1. InGaZnO₄ in P2/m, N atom occupying an O lattice site, with its cations ordered, on the O site with 3 In + 1 Zn neighbours at a mean 2.12 Å, net spin 0 μB at charge +5 and 1 μB at charge +4: DD-r²SCAN (remark: it has rearranged away from the named sites; an unsure charge correction; such values missed their lab check) vertical PL energy, conduction band electron captured by the defect at q = +5 1.79 eV, Franck-Condon photoionization energy for hole release from charge +5 2.29 eV
2. splitting of CHCHCHC* into CHCHC* + CH* on the mixed aluminum/scandium-terminated Al₃Sc(111) surface: r²SCAN+rVV10//rev-vdW-DF2 (remark: not checked against measurements) reaction energy at infinite separation of the adsorbed species 0.53 eV
3. wz-GaN containing compensating V_cation (2.08% of cation sites) and V_N (2.08% of N sites), stress-free, Ga47N47 cell, single domain: DFT-r2SCAN stiffness tensor element c11 329 GPa, stiffness tensor element c12 122 GPa, stiffness tensor element c13 88 GPa, stiffness tensor element c33 360 GPa, stiffness tensor element c44 87 GPa
4. a single Co adatom on Mo(110) under 1.5% of biaxial compression: r²SCAN+rVV10 (remark: not checked against measurements; functionals disagree on its spin) activation energy for adatom hopping along the easiest direction 0.371 eV